Simulation summary

Compound; Case; Method; Remark; ³⁵Cl NQCC [MHz]; EFG asymmetry (Vxx − Vyy)/Vzz
m-zirconia; complex of chlorine incorporated on the oxygen sublattice and niobium incorporated on the zirconium sublattice, charge +1, spin 1/2, on the O site with 3 Zr at a mean 2.09 Å, about C1 symmetry, nucleus: Cl with 1 Nb at 2.37 Å, 2 Zr at 2.45 to 2.62 Å and 3 O at 2.63 to 2.70 Å, part of the defect, 2.37 Å from the atom with the most spin; HSE06 hybrid DFT; the sign means little, as η is near 1; -13.0; 0.91